DFT results

Cu₃In₂GaO₆ [P6₃/mcm] (temperature: 300, grain: 50) was studied in r²SCAN+U, where its lattice thermal conductivity along c at 300 K by the Boltzmann equation in r2SCAN+U equals 16.27 W/(m K) and its share of the lattice thermal conductivity in r2SCAN+U at 300 K that is left in grains of 50 nm equals 38 %. Within HSE06, Sr₄SiAs₄ [P4̄3n] is found to have a calculated band gap of 1.7 eV. The (112) surface of CsKIn2Sb8 [C2] was studied in r²SCAN+rVV10 (remark: may be polar), where its surface energy equals 0.4 J/m². Within r2SCAN, LaP3N6 [Pa-3] is found to have a net moment of 0.0 μB per atom. Within r2SCAN, ScZr₂B₄C [R3̄m] is found to have a shear modulus of 205 GPa and a Young's modulus of 468 GPa. a KNaCu₆S₄(111) slab [Cm] was studied in r²SCAN+rVV10, where its surface energy equals 0.5 J/m². B₂P₂O₇F₂ [P3̄] was studied in r2SCAN, where its energy of formation equals -2.5 eV per atom. Li2Si [R-3m] was studied in r2SCAN, where its net moment equals 0.0 μB per atom. Within r²SCAN+rVV10, RhSi4O8N2Br [P21/m] is found to have a calculated band gap of 1.3 eV. SrSe₃ [P4̄2₁m] (temperature: 300) was studied in r²SCAN+rVV10, where its lattice thermal conductivity in its best direction at 300 K by the Boltzmann equation in r2SCAN equals 1.16 W/(m K), its mean lattice thermal conductivity with one isotope of each element at 300 K by the Boltzmann equation in r2SCAN equals 1.15 W/(m K), its share of the heat-carrying phonons' scattering that is by four-phonon collisions at 300 K by the Boltzmann equation in r2SCAN equals 8.7 %, its free path beyond which half of the heat is carried at 300 K by the Boltzmann equation in r2SCAN equals 9.1 nm, its lattice thermal conductivity along a at 300 K by the Boltzmann equation in r2SCAN equals 1.13 W/(m K) and its lattice thermal conductivity along b at 300 K by the Boltzmann equation in r2SCAN equals 1.13 W/(m K). Within PBEsol, YSc₇O₄ [R3m] is found to have a net moment of 0.0 μB per atom. Within r2SCAN, K2CuAsS4 [Fddd] is found to have a volume of 27 Å³ per atom. TiFe₃Si₂ [P3̄m1] was studied in r2SCAN, where its volume equals 11 Å³ per atom. Within optB86b-vdW, PbS [P4/nnc] is found to have a density of 7.41 g/cm³. As measured, PbS (galena, Fm-3m) has a density of 7.6 g/cm³. Within r2SCAN, LiMg₂Ga [Fm3̄m] is found to have an energy of formation of -0.2 eV per atom. Within TASK, InAsSe [Pnma] is found to have a calculated excess of the least direct gap over the band gap in TASK of 0.02 eV. Ga₂V₄O₁₃ [C2/m] was studied in r²SCAN+U, where its net moment equals 0.0 μB per atom. Within r²SCAN+D4, Bi₂HgTe₄ [R3̄m] is found to have a volume of 33 Å³ per atom. Within r2SCAN, cubic perovskite SrTaO3 [Pm-3m] is found to have a shear modulus of 88 GPa and a Young's modulus of 231 GPa. Within r²SCAN+rVV10, a ScInS₂(0001) slab [R3̄m] (differently terminated) (remark: may be polar) is found to have a surface energy of 0.7 J/m². Li₃Ag₄Fe₂Cr₃O₁₆ [Cm] was studied in r²SCAN+U, where its energy of formation equals -1.4 eV per atom. Within r2SCAN, Li₁₆Cu₃₂GaGe₃Si₁₂ [Im3̄m] is found to have an energy of formation of -0.2 eV per atom. The (001) surface of YbNiSi2 [Cmcm] (no spin) was studied in r2SCAN, where its surface energy equals 1.5 J/m². MnFeAl₄N₆ [R3m] was studied in r2SCAN, where its shear modulus equals 95 GPa and its Young's modulus equals 245 GPa. SrCaPt2Cd [Pnma] was studied in r2SCAN, where its volume equals 24 Å³ per atom. Within Boltzmann equation in PET-MAD, on a structure that the potential relaxed and DFT didn't, Ir₂Te₃ [R3̄c] (temperature: 300) is found to have a mean lattice thermal conductivity at 300 K by the Boltzmann equation in a learned potential of 11.37 W/(m K), a lattice thermal conductivity in its best direction at 300 K by the Boltzmann equation in a learned potential of 12.07 W/(m K), a lattice thermal conductivity in its worst direction at 300 K by the Boltzmann equation in a learned potential of 11.01 W/(m K), a ratio of the best direction's lattice thermal conductivity to the worst's at 300 K by the Boltzmann equation in a learned potential of 1.10, a mean lattice thermal conductivity with one isotope of each element at 300 K by the Boltzmann equation in a learned potential of 11.65 W/(m K) and a mean width of the phonons, as a share of their frequency, at 300 K by the Boltzmann equation in a learned potential of 0.34 %. Bi2MgTiO6 [R3] was studied in HSEsol, where its net moment equals 0.0 μB per atom. Within r2SCAN, a Mn₃Co₈Si₅(110) slab [Pm3̄m] is found to have a surface energy of 2.2 J/m². LuCuZnAs2 [P2/m] was studied in HSE06, where its calculated least direct gap equals 0.48 eV. a GeSi(101̄4) slab [R3̄m] was studied in r2SCAN, where its surface energy equals 1.3 J/m². Within DD-r²SCANH with spin-orbit coupling, Ba₂RuC₁₈H₁₈Cl₆ [P3̄] is found to have an excess of the least direct gap over the band gap by DD-r2SCANH of 0.15 eV. Within r2SCAN, MgZn₄InGaO₈ [R3m] is found to have an energy of formation of -1.9 eV per atom.